r2SCAN run on TiHfSi2O8 (I-4m2, no. 119), on the lattice of HfZrSi2O8 finished: calculated energy band gap = 2.59 eV
PBEsol run on MoZr4C5 (R-3m, no. 166), +1.6% uniaxial strain along [0001] finished: calculated energy band gap = 0.00 eV
PBE run on Sr2ZnN2 (I4/mmm), +2% biaxial strain in the (001) plane, other dimensions held finished: calculated energy band gap = 0.86 eV
PBE run on AlGaIn4P6 (Pm, no. 6) finished: calculated energy band gap = 0.81 eV
GFN1-xTB (tight binding) run on Ti3HfO8 (C2/m, no. 12), +4.5% biaxial strain in the (100) plane, other dimensions held finished: calculated energy band gap = 1.36 eV
PW91 run on fcc Co, +1.2% biaxial strain in the (001) plane finished: calculated energy band gap = 0.00 eV; vs measured: unstrained Co (A1, Fm-3m): band gap = 0 eV (metallic, no gap)
HSE03 run on CuAu-ordered InGaP2 (P-4m2, no. 115) finished: calculated energy band gap = 1.66 eV; vs measured: InGaP2 (phase not stated): band gap = 1.8 eV
PBE run on GeSn3O8 (C2/m, no. 12) finished: calculated energy band gap = 0.96 eV
PBE run on Al2Zn2O5 (P6_3/mmc, no. 194), at 8 GPa finished: calculated energy band gap = 2.38 eV
GW (G0W0 from PBEsol) run on cristobalite-type BPO4, +0.5% uniaxial strain along [100] finished: calculated energy band gap = 10.59 eV
PBE run on Ge2SiCN4O2 (P1, no. 1) finished: calculated energy band gap = 3.69 eV
LAK run on Ge2Sb2Te5 (Cm, no. 8), +1.2% biaxial strain in the (100) plane finished: calculated energy band gap = 0.00 eV; vs measured: unstrained Ge2Sb2Te5 (phase not stated): optical gap = 0.5 eV (polycrystal, optical absorption)